DFT results

[MACE-MPA-0 (machine-learned potential)] Sr2PtSeO6 in I4/m, No. 87: enthalpy of formation = -1.6 eV/atom
[LDA] Sn5S3Se7 in P3m1, No. 156 (remark: doubtful: it includes the strain energy of another functional's geometry): enthalpy of formation = -0.4 eV/atom
[PBEsol] WO3 in P4/nmm: enthalpy of formation = -2.3 eV/atom [experiment: WO3 (P21/c): formation enthalpy -842.91 kJ/mol (single crystal, 298.15 K, bomb calorimetry)]
[PBE] Ni2GeSi in Pmc21, No. 26: enthalpy of formation = -0.4 eV/atom
[LDA] Ga2NP in P3m1, No. 156 (remark: doubtful: it includes the strain energy of another functional's geometry): enthalpy of formation = -0.2 eV/atom
[r2SCAN+rVV10] In2FeF4 in I4/mmm, No. 139 (remark: doubtful: it includes the strain energy of another functional's geometry): enthalpy of formation = -1.9 eV/atom
[SevenNet-l3i5 (machine-learned potential)] Y2AgCuCl8 in P-4, No. 81: enthalpy of formation = -1.6 eV/atom
[PET-OMAD-S (machine-learned potential)] Hg2Zn3S4Se in R3m: enthalpy of formation = -0.5 eV/atom
[PBE] κ-Fe3AlC in Pm-3m: enthalpy of formation = -0.2 eV/atom
[LDA] Ti2InN MAX phase: enthalpy of formation = -1.5 eV/atom
[PBEsol] InVO4 (indium vanadate) in Cmmm, No. 65: enthalpy of formation = -2.0 eV/atom
[PET-OMat-S (machine-learned potential)] InAl2NAs2 in Imm2, No. 44: enthalpy of formation = -0.3 eV/atom